Calculated properties

Au4NiY in F-43m, #216, fixed YPdAu4 cell; WC; near-Fermi-level density of states (DOS, window half-width ≈ 0.2 eV) 0.694 states/eV per atom
PtIrBa2Se6 in Fm-3m, #225; BLYP (remark: doubtful); near-Fermi-level density of states (DOS, window half-width ≈ 0.2 eV) 1.380 states/eV per atom
NbRu5Al4 in P4/mmm; PBEsol; near-Fermi-level density of states (DOS, window half-width ≈ 0.2 eV) 0.624 states/eV per atom
RuCoAg2Al6 in P3m1, -3.6% biaxial strain in the (10-10) plane, other dimensions held; r2SCAN+rVV10+SOC; near-Fermi-level density of states (DOS, window half-width ≈ 0.2 eV) 0.321 states/eV per atom; energy difference ΔE with respect to the unstrained lattice 44.32 meV/atom; mean in-plane stress (negative in compression) -13.62 GPa
AlZn2Y4 in R-3m, #166, fixed Ca4Zn2Al cell; r2SCAN; near-Fermi-level density of states (DOS, window half-width ≈ 0.2 eV) 1.051 states/eV per atom
Cu3Pt2Mo3 in R32, #155; r2SCAN; near-Fermi-level density of states (DOS, window half-width ≈ 0.2 eV) 0.510 states/eV per atom
VTaSSe3 in P3m1, #156; rev-vdW-DF2; near-Fermi-level density of states (DOS, window half-width ≈ 0.2 eV) 0.587 states/eV per atom; spin polarisation near the Fermi level -4.82 %; maximum atom-resolved spin moment 0.479 Bohr magnetons
NiPd2TiGe2 in P-4m2, #115; r2SCAN; near-Fermi-level density of states (DOS, window half-width ≈ 0.2 eV) 1.033 states/eV per atom
Pt4IrNi3 in I4/mmm, #139; PBEsol; near-Fermi-level density of states (DOS, window half-width ≈ 0.2 eV) 1.526 states/eV per atom; spin polarisation near the Fermi level -42.65 %; maximum atom-resolved spin moment 0.802 Bohr magnetons
Ga5Ru2Sr in Immm, #71, sheared by +4.5% between the [010] and [100] axes; HSE06; near-Fermi-level density of states (DOS, window half-width ≈ 0.2 eV) 0.412 states/eV per atom; energy difference ΔE with respect to the unstrained lattice 5.609 meV/atom; shear stress σ_s 2.106 GPa
Al2Cu2PtIrHf2 in P-4m2, #115, fixed Ti2IrPtCu2Al2 cell; PBEsol; near-Fermi-level density of states (DOS, window half-width ≈ 0.2 eV) 0.470 states/eV per atom
Mn2TiSc in P4/mmm, #123; PBEsol; near-Fermi-level density of states (DOS, window half-width ≈ 0.2 eV) 1.087 states/eV per atom; mean carrier speed at the Fermi energy 2.907 10⁵ m/s; spin polarisation near the Fermi level -72.99 %; maximum atom-resolved spin moment 1.544 Bohr magnetons
VTa2SiC4 in R3m, on the lattice of ZrTa2SiC4; r2SCAN; near-Fermi-level density of states (DOS, window half-width ≈ 0.2 eV) 0.425 states/eV per atom
AgGaSe2 in P3m1; LDA; near-Fermi-level density of states (DOS, window half-width ≈ 0.2 eV) 0.103 states/eV per atom
Pt5Pd3Cr2 in Pm, #6, ↑↓↑↓ spin stacking of (001) planes; HSE12s; near-Fermi-level density of states (DOS, window half-width ≈ 0.2 eV) 0.472 states/eV per atom; spin polarisation near the Fermi level -30.44 %; maximum atom-resolved spin moment 3.676 Bohr magnetons
AgCu5 in P-62m; TM; near-Fermi-level density of states (DOS, window half-width ≈ 0.2 eV) 0.312 states/eV per atom